crystal & space group & method & result \\
\hline
ZnRhSr$_{2}$ & No. 160 & HSE06 & density of electronic states g(E) within roughly 0.2 eV on either side of the Fermi level 0.623 states/eV per atom \\
InBi & P4/nmm & WC & density of electronic states g(E) within roughly 0.2 eV on either side of the Fermi level 0.271 states/eV per atom; avg. Fermi velocity v$_{F}$ 6.605 10⁵ m/s \\